{"formula": "baddeleyite-type hafnium oxide", "case": "Cd_Hf center, spin-polarized, total moment 0 μB at charge state 0 and 1 μB at charge state -1", "xc": "DD-r2SCAN", "remark": "one charge is never the lowest (negative U)", "configuration-coordinate difference ΔQ between the q = 0 and q = -1 equilibrium geometries [amu^½ Å]": 4.54, "maximum ionic displacement between the 0 and -1 charge states [Å]": 0.68}